Computed values

At the ωB97X-D3(BJ) level, the product complex of the gas-phase ligand exchange WOF4 + SiH(CH3)3 → WH(O)F3 + SiF(CH3)3 (singlet) shows a silicon–fluorine distance for the bond that the reaction forms of 1.67 Å and a MBO(Si–F) for the bond formed during the reaction of 0.82.
At the ωB97X-D3(BJ) level, an intermediate formed when ZrF4 undergoes gas-phase ligand exchange with SiH2Cl2 to yield ZrHF3 and SiHCl2F (singlet, with both the old and the new bonds) shows a silicon–fluorine distance for the bond that the reaction forms of 1.68 Å and a MBO(Si–F) for the bond formed during the reaction of 0.88.
At the ωB97X-D3(BJ) level, the transition state of the gas-phase ligand exchange AlF3 + Si(CH3)3(N(CH3)2) → Al(N(CH3)2)F2 + SiF(CH3)3 (singlet path) shows a d(Si–F) of the forming bond of 1.83 Å and a Mayer bond index for the forming Si-F bond of 0.57.
According to ωB97X-D3(BJ), the transition state of the gas-phase ligand metathesis of SiH3F with BH3 yielding SiH4 and BH2F (singlet path) has a bond-breaking Si···F distance of 1.86 Å, a MBO(Si–F) for the breaking bond of 0.54, a bond-breaking B···H distance of 1.29 Å, a MBO(B–H) for the breaking bond of 0.56, a d(Si–H) of the forming bond of 1.72 Å and a Mayer bond index for the forming Si-H bond of 0.42.
At the ωB97X-D3(BJ) level, the initial complex of InF3 with SiCl(CH3)3 on the gas-phase ligand-exchange pathway to InClF2 + SiF(CH3)3 (singlet) shows a silicon–fluorine distance for the bond that the reaction forms of 3.47 Å and a MBO(Si–F) for the bond formed during the reaction of 0.00.